Simulation summary

ordered Si0.5Ge0.5 [P-6m2, #187], antimony atom occupying a silicon lattice site (Sb_Si) (next to 4 Si), 1/16 substitution | DFT-PBE | lattice constant a: 3.993 Å | lattice constant c: 13.06 Å | mean distance from the doped site to its 4 nearest neighbours: 2.613 Å | change in volume per atom: 2.085 %